formula  system  method  remark  result
Cl-elimination step SiCl₃OCH(CH₂N(CH₃)₂)(CH₃)(ad) → SiCl₂OCH(CH₂N(CH₃)₂)(CH₃)(ad) + Cl(ad) on the Ni termination of δ-Ni₂Si(100) (axis convention b < a < c)  -  RPBE//rev-vdW-DF2  it probably has a faster way to split; DFT didn't follow the whole path  activation barrier from the adsorbed reactant 0.57 eV; energy of the transition state relative to the gas-phase reactant 0.59 eV
Σ17 (223)[1-10] symmetric tilt grain boundary in bcc W  -  PBEsol + SOC + Landauer transport  the same calculation in r2SCAN missed its lab check  specific resistance 1.38 fΩ m²; mean electron reflection probability 52.1 %; Landauer conductance per area 0.3762 ×10¹⁵ S/m²
gas-phase SiH₄ activation by MoI₄ through oxidative addition to yield MoH(SiH₃)I₄  -  r²SCAN-D4//ωB97X-D3(BJ)  the same calculation in ωB97M-V missed its lab check on activation energies; part of the path wasn't followed, so the barrier may be higher  transition-state enthalpy at 298 K (relative to the separated reactants, singlet path) 148.2 kJ/mol
amorphous SiBCN with 8 at.% H (Si₂₈B₂₄N₅₄C₈H₁₀ model)  reaction Si-C + HF → Si-F + H-C of one molecule with one Si-C bond, at one 1.82 Å bond picked for a low transition state, with the attacked Si bonded to 3 N and 1 C, and the leaving C to 1 B and 2 Si at angles of 106° and 133° to the bond  r²SCAN+rVV10  the glass is a bond-switching model; this glass's gap and easiest reactions may be those of defects; the attacked bond doesn't fully break  calculated gap of the cell at Γ (at the transition state) 3.00 eV; calculated gap of the cell at Γ (in the product) 2.75 eV